Calculated properties

| Crystal | Case | Method | Remark | Bader charge on O in the core-hole state, including the charge of the hole [e] | Number of electrons gained by the adsorbate on core-hole formation from Bader analysis, which overestimates the charge transfer |
|---|---|---|---|---|---|
| α-cristobalite SiO2(101) with 4.9 single silanols per nm² | O atom (in C3H9O3Si; bonded to 2 O) of the adsorbed product of the step O-SiMe3* + O3 → O-SiMe2(OOOMe)* (earlier: SiMe3(NMe2) binds at O-H and loses NMe2 as HNMe2), coverage 0.61 per nm² | r2SCAN on r2SCAN+rVV10 geometries | the product may have lower forms; less sure, as electrons probably drifted into a level that the hole pulls down | 0.01 | 0.09 |